## VCrGe2O8 [Imm2]
HSE06 results
E_f: -1.95 eV atom⁻¹

## HfTiNbN3(11-20) surface [P3m1], 9.3 Å film
HSEsol+SOC results
remark: doubtful: it includes the strain energy of another functional's geometry
specific surface energy: 2.69 J m-2

## BaPtIn5 [P4/mmm], neutral Pt on the In site (3-fold site), 28-atom cell
HLE17 results
density of states within about 0.4 eV of the Fermi energy: 0.445 states/eV per atom

## ordered CdS0.4Se0.6(100) surface [C2], 9.5 Å film
r²SCAN results
electron affinity: 4.63 eV